Calculated properties

clean Cu(110) surface, reaction MoO2Cl2 → MoO2Cl* + Cl* at a full inhibitor layer of (dimethylamino)trimethylsilane (bound by SiMe3(NMe2) → SiC5H14N* + ½ H2; 1.9 per nm²), simulation cell cross-section 1.08 nm² / rev-vdW-DF2//r2SCAN+rVV10 (remark: not checked against measurements; the top may be a constrained point on the way into the layer) / transition-state energy (relative to the separated reactants): 0.16 eV
clean W(110) surface, reaction MoCl5 → MoCl4* + Cl* at a full inhibitor layer of C6H6 (bound by C6H6 → C6H5* + ½ H2; 2.7 per nm²), 1.48 nm² surface unit cell, gas-phase pressure of 10 Pa / transition-state theory on r2SCAN+rVV10 (remark: not checked against measurements; each molecule is taken to wait as the bound ion; from a constrained structure, not a true saddle; the inhibitors move aside, over an unknown barrier; the rate leaves out the wait in a deeper state, so may be far too fast; the top may be a constrained point on the way into the layer; the top may be too high; with estimated vibrations) / log10 of the reverse rate constant in s⁻¹ (400 °C): 2.9